4H-carborundum, Al_{Si}–V_{C} pair, 4H polytype, charge -2, spin 1/2, on the hexagonal site of Si and the quasi-cubic site of C, about Cs symmetry, nucleus: C with 3 Si at 1.84 to 1.86 Å and 1 Al at 2.05 Å, 3.57 Å from the atom with the most spin, mean of 2 alike | DFT-HSE06 | principal ¹³C hyperfine value (smallest in size): 9.98 MHz | principal ¹³C hyperfine value (middle in size): 10.3 MHz | principal ¹³C hyperfine value (largest in size): 15.8 MHz | core-polarization part of the isotropic ¹³C hyperfine coupling: -1.68 MHz